First-principles data

| crystal | case | theory | remark | result |
|---|---|---|---|---|
| pristine W(110) | MoF6 adsorbed on a full inhibitor layer of pyridine (bound by pyridine → C5H4N* + ½ H2; 4.7 per nm²), less one molecule per cell,, supercell area of 1.48 nm² | transition-state theory on r2SCAN+rVV10 | not checked against measurements; it binds more strongly between the inhibitors; the adsorbed precursor is ionized, so this holds only at about one per cell; with estimated vibrations | Arrhenius activation energy of molecular desorption (400 °C) 2.21 eV; log10 of the prefactor of molecular desorption in s⁻¹ (400 °C) 15.3; log10 of the rate constant of molecular desorption in s⁻¹ (250 °C) -6.0; log10 of the rate constant of molecular desorption in s⁻¹ (400 °C) -1.2; log10 of the rate constant of molecular desorption in s⁻¹ (550 °C) 1.8 |
| pristine Co(0001) | bis(cyclopentadienyl)cobalt adsorbed on a full inhibitor layer of acetylacetone (enol) (bound by Hacac → C5H7O2* + ½ H2; 2.7 per nm²), less one molecule per cell,, supercell area of 1.47 nm² | transition-state theory on r2SCAN+rVV10 | not checked against measurements; with estimated vibrations | Arrhenius activation energy of molecular desorption (250 °C) 1.04 eV; log10 of the prefactor of molecular desorption in s⁻¹ (250 °C) 18.4; log10 of the rate constant of molecular desorption in s⁻¹ (150 °C) 5.9; log10 of the rate constant of molecular desorption in s⁻¹ (250 °C) 8.3; log10 of the rate constant of molecular desorption in s⁻¹ (350 °C) 9.9 |
| pristine Ru(0001) | (cyclopentadienyl)tris(dimethylamido)hafnium adsorbed on a full inhibitor layer of butanal (bound by butanal → C4H7O* + ½ H2; 3.8 per nm²), supercell area of 1.57 nm² | transition-state theory on optB88-vdW//r2SCAN+rVV10 | not checked against measurements; with estimated vibrations | Arrhenius activation energy of molecular desorption (250 °C) 0.85 eV; log10 of the rate constant of molecular desorption in s⁻¹ (150 °C) 9.0; log10 of the rate constant of molecular desorption in s⁻¹ (250 °C) 11.0; log10 of the rate constant of molecular desorption in s⁻¹ (350 °C) 12.3 |
| amorphous Al<sub>2</sub>O<sub>3</sub> surface with an OH density of 7.2 nm⁻² | TiCl4 adsorbed, supercell area of 1.11 nm² | transition-state theory on ωB97M-V//r2SCAN+rVV10 | not checked against measurements; one patch of a glass that a learned potential made; the slab has a lower form | Arrhenius activation energy of molecular desorption (250 °C) 1.60 eV; log10 of the rate constant of molecular desorption in s⁻¹ (150 °C) -1.2; log10 of the rate constant of molecular desorption in s⁻¹ (250 °C) 2.4; log10 of the rate constant of molecular desorption in s⁻¹ (350 °C) 4.9; log10 of the rate constant of molecular desorption in s⁻¹ (450 °C) 6.6 |
| amorphous SiO<sub>2</sub> slab bearing 4.1 surface Si-CH<sub>3</sub> groups per nm² | aniline adsorbed, supercell area of 1.45 nm² | transition-state theory on ωB97M-V//r2SCAN+rVV10 | not checked against measurements; one patch of a glass that a learned potential made; the slab may have a lower form | Arrhenius activation energy of molecular desorption (250 °C) 0.80 eV; log10 of the rate constant of molecular desorption in s⁻¹ (150 °C) 7.3; log10 of the rate constant of molecular desorption in s⁻¹ (250 °C) 9.1; log10 of the rate constant of molecular desorption in s⁻¹ (350 °C) 10.4; log10 of the rate constant of molecular desorption in s⁻¹ (450 °C) 11.2 |
| pristine Cu(111) | dicarbonyl(cyclopentadienyl)(ethyl)ruthenium adsorbed, supercell area of 0.88 nm² | transition-state theory on r2SCAN+rVV10 | - | Arrhenius activation energy of molecular desorption (250 °C) 0.79 eV; log10 of the prefactor of molecular desorption in s⁻¹ (250 °C) 17.3; log10 of the rate constant of molecular desorption in s⁻¹ (150 °C) 7.8; log10 of the rate constant of molecular desorption in s⁻¹ (250 °C) 9.7; log10 of the rate constant of molecular desorption in s⁻¹ (350 °C) 10.9; log10 of the rate constant of molecular desorption in s⁻¹ (450 °C) 11.7 |
| amorphous Ta<sub>2</sub>O<sub>5</sub> surface with an OH density of 4.7 nm⁻² | HfCl4 adsorbed on a full inhibitor layer of (dimethylamino)trimethylsilane (bound by SiMe3(NMe2) + H* → SiC3H9* + C2H7N; 3.9 per nm²), less one molecule per cell,, supercell area of 1.27 nm² | transition-state theory on rev-vdW-DF2//r2SCAN+rVV10 | not checked against measurements; one patch of a glass that a learned potential made; the slab has a lower form; with estimated vibrations | Arrhenius activation energy of molecular desorption (250 °C) 0.57 eV; log10 of the rate constant of molecular desorption in s⁻¹ (150 °C) 10.7; log10 of the rate constant of molecular desorption in s⁻¹ (250 °C) 12.0; log10 of the rate constant of molecular desorption in s⁻¹ (350 °C) 12.9 |
| amorphous HfO2 with 6.7 OH per nm² | tetrakis(tert-butoxo)hafnium adsorbed on a full inhibitor layer of butylphosphonic acid (bound by BuPO3H2 + OH* → PC4H10O3* + H2O; 3.3 per nm²), less one molecule per cell,, 1.19 nm² cell | transition-state theory on optB88-vdW//r2SCAN+rVV10 | not checked against measurements; crowded by its periodic images; one patch of a glass that a learned potential made; with estimated vibrations | Arrhenius activation energy of molecular desorption (250 °C) 1.58 eV; log10 of the rate constant of molecular desorption in s⁻¹ (150 °C) 2.0; log10 of the rate constant of molecular desorption in s⁻¹ (250 °C) 5.6; log10 of the rate constant of molecular desorption in s⁻¹ (350 °C) 8.0 |
| amorphous Si<sub>3</sub>N<sub>4</sub>, surface groups: 4.3 NH<sub>2</sub>/nm² + 4.3 NH/nm² | MoCl5 adsorbed on a full inhibitor layer of HCOOH (bound by HCOOH + NH2* → CHO2* + NH3; 4.3 per nm²), supercell area of 1.16 nm² | transition-state theory on HSE06-D3(BJ)//r2SCAN+rVV10 | not checked against measurements; one patch of a glass that a learned potential made; the slab has a lower form; with estimated vibrations | Arrhenius activation energy of molecular desorption (400 °C) 1.16 eV; log10 of the rate constant of molecular desorption in s⁻¹ (250 °C) 6.4; log10 of the rate constant of molecular desorption in s⁻¹ (400 °C) 9.0; log10 of the rate constant of molecular desorption in s⁻¹ (550 °C) 10.5 |
| hydroxylated monoclinic ZrO2(-111), with 4.5 bridging OH per nm² | MoO2Cl2 adsorbed on a full inhibitor layer of acetic acid (bound by AcOH + OH* → C2H3O2* + H2O; 4.5 per nm²), less one molecule per cell,, 1.33 nm² cell | transition-state theory on r2SCAN+rVV10 | not checked against measurements; with estimated vibrations | Arrhenius activation energy of molecular desorption (400 °C) 2.10 eV; log10 of the prefactor of molecular desorption in s⁻¹ (400 °C) 18.6; log10 of the rate constant of molecular desorption in s⁻¹ (250 °C) -1.7; log10 of the rate constant of molecular desorption in s⁻¹ (400 °C) 2.8; log10 of the rate constant of molecular desorption in s⁻¹ (550 °C) 5.7 |
| bare Si(100), with buckled dimers (p(2×2)) | PCl3 adsorbed, 1.18 nm² cell | transition-state theory on rev-vdW-DF2//r2SCAN+rVV10 | this method missed its lab check on desorption | Arrhenius activation energy of molecular desorption (250 °C) 0.81 eV; log10 of the rate constant of molecular desorption in s⁻¹ (150 °C) 7.2; log10 of the rate constant of molecular desorption in s⁻¹ (250 °C) 9.1; log10 of the rate constant of molecular desorption in s⁻¹ (350 °C) 10.3; log10 of the rate constant of molecular desorption in s⁻¹ (450 °C) 11.2 |
| amorphous MoO3 with 4.1 OH per nm² (a model of molybdenum's native oxide) | MoO2Cl2 adsorbed on a full inhibitor layer of butanethiol (bound by BuSH + OH* → C4H9S* + H2O; 4.1 per nm²), less one molecule per cell,, 1.46 nm² cell | transition-state theory on rev-vdW-DF2//r2SCAN+rVV10 | not checked against measurements; one patch of a glass that a learned potential made; with estimated vibrations | Arrhenius activation energy of molecular desorption (400 °C) 0.74 eV; log10 of the rate constant of molecular desorption in s⁻¹ (250 °C) 9.9; log10 of the rate constant of molecular desorption in s⁻¹ (400 °C) 11.5; log10 of the rate constant of molecular desorption in s⁻¹ (550 °C) 12.5 |
| bare Mo(110) | HfCl4 adsorbed on a full inhibitor layer of bis(dimethylamino)dimethylsilane (bound by SiMe2(NMe2)2 → SiC6H17N2* + ½ H2; 2.0 per nm²), less one molecule per cell,, 1.54 nm² cell | transition-state theory on r2SCAN+rVV10 | not checked against measurements; with estimated vibrations | Arrhenius activation energy of molecular desorption (250 °C) 2.87 eV; log10 of the prefactor of molecular desorption in s⁻¹ (250 °C) 17.1; log10 of the rate constant of molecular desorption in s⁻¹ (150 °C) -17.1; log10 of the rate constant of molecular desorption in s⁻¹ (250 °C) -10.6; log10 of the rate constant of molecular desorption in s⁻¹ (350 °C) -6.1 |
| Cu<sub>2</sub>O(100) surface bearing 5.6 bridging OH groups per nm², representing the native oxide of copper | tricarbonyl(trimethylenemethane)ruthenium adsorbed on a full inhibitor layer of acetic acid (bound by AcOH + OH* → C2H3O2* + H2O; 5.6 per nm²), less one molecule per cell,, supercell area of 1.43 nm² | transition-state theory on r2SCAN+rVV10 | not checked against measurements; with estimated vibrations | Arrhenius activation energy of molecular desorption (250 °C) 0.59 eV; log10 of the prefactor of molecular desorption in s⁻¹ (250 °C) 17.6; log10 of the rate constant of molecular desorption in s⁻¹ (150 °C) 10.5; log10 of the rate constant of molecular desorption in s⁻¹ (250 °C) 11.8; log10 of the rate constant of molecular desorption in s⁻¹ (350 °C) 12.7 |
| bare C54-phase TiSi<sub>2</sub>(001) | MoCl5 adsorbed on a full inhibitor layer of aniline (bound by aniline → C6H6N* + H*; 4.5 per nm²), supercell area of 1.57 nm² | transition-state theory on r2SCAN+rVV10 | not checked against measurements; the adsorbed precursor is ionized, so this holds only at about one per cell; the slab has a lower form; with estimated vibrations | Arrhenius activation energy of molecular desorption (400 °C) 0.77 eV; log10 of the prefactor of molecular desorption in s⁻¹ (400 °C) 16.8; log10 of the rate constant of molecular desorption in s⁻¹ (250 °C) 9.4; log10 of the rate constant of molecular desorption in s⁻¹ (400 °C) 11.1; log10 of the rate constant of molecular desorption in s⁻¹ (550 °C) 12.1 |
| AlN(0001), with NH2 on three in four of the top Al atoms and NH3 on the rest | dicarbonyl(cyclopentadienyl)(ethyl)ruthenium adsorbed, 1.00 nm² cell | transition-state theory on HSE06-D3(BJ)//r2SCAN+rVV10 | not checked against measurements; the polar slab has an unscreened field | Arrhenius activation energy of molecular desorption (250 °C) 0.54 eV; log10 of the rate constant of molecular desorption in s⁻¹ (150 °C) 11.2; log10 of the rate constant of molecular desorption in s⁻¹ (250 °C) 12.5 |
| clean TiN (100) facet | tricarbonyl(cycloheptatriene)molybdenum adsorbed on a full inhibitor layer of acetic acid (bound by AcOH → C2H3O2* + ½ H2; 5.6 per nm²), less one molecule per cell,, supercell area of 1.78 nm² | transition-state theory on r2SCAN+rVV10 | not checked against measurements; with estimated vibrations | Arrhenius activation energy of molecular desorption (250 °C) 1.18 eV; log10 of the prefactor of molecular desorption in s⁻¹ (250 °C) 20.2; log10 of the rate constant of molecular desorption in s⁻¹ (150 °C) 6.1; log10 of the rate constant of molecular desorption in s⁻¹ (250 °C) 8.8; log10 of the rate constant of molecular desorption in s⁻¹ (350 °C) 10.6 |
| a-WO<sub>3</sub> with 4.1 OH/nm² (W native oxide model) | tetrakis(tert-butoxo)hafnium adsorbed, supercell area of 1.46 nm² | transition-state theory on ωB97M-V//r2SCAN+rVV10 | not checked against measurements; one patch of a glass that a learned potential made | Arrhenius activation energy of molecular desorption (250 °C) 1.45 eV; log10 of the rate constant of molecular desorption in s⁻¹ (150 °C) 3.6; log10 of the rate constant of molecular desorption in s⁻¹ (250 °C) 6.9; log10 of the rate constant of molecular desorption in s⁻¹ (350 °C) 9.2; log10 of the rate constant of molecular desorption in s⁻¹ (450 °C) 10.8 |
| amorphous Si<sub>2</sub>N<sub>2</sub>O (1.7 NH<sub>2</sub>/nm², 3.4 OH/nm², 3.4 NH/nm²) | Si2H6 adsorbed, supercell area of 1.18 nm² | transition-state theory on HSE06-D3(BJ)//r2SCAN+rVV10 | not checked against measurements; one patch of a glass that a learned potential made; the slab has a lower form | Arrhenius activation energy of molecular desorption (250 °C) 0.47 eV; log10 of the rate constant of molecular desorption in s⁻¹ (150 °C) 10.0; log10 of the rate constant of molecular desorption in s⁻¹ (250 °C) 11.1; log10 of the rate constant of molecular desorption in s⁻¹ (350 °C) 11.8; log10 of the rate constant of molecular desorption in s⁻¹ (450 °C) 12.3 |